First-principles data

According to r²SCAN, Ca1 O5 Ti2 in C2/m, no. 12 has a net magnetic moment μ of 0.00 μ_B/atom.
According to r2SCAN+rVV10, Bi2S3 in R-3c has a net magnetic moment μ of 0.00 μ_B/atom.
At the r²SCAN level, Bi1 Cd1 F6 Rb1 in P-6, no. 174 shows a net magnetic moment μ of 0.00 μ_B/atom.
At the r2SCAN+U level, Fe1 O6 Pb2 Ta1 in Amm2, no. 38 shows a net magnetic moment μ of 0.00 μ_B/atom.